formula, symmetry, system, functional, bond angle θ(Si-N-Sn) [°]
α-quartz SiO2, P3221, "N on O's site next to Sn on Si's site, charge -1, C1 symmetry, atom: the defect's N, with 1 Si and 1 Sn as neighbours", r2SCAN, 119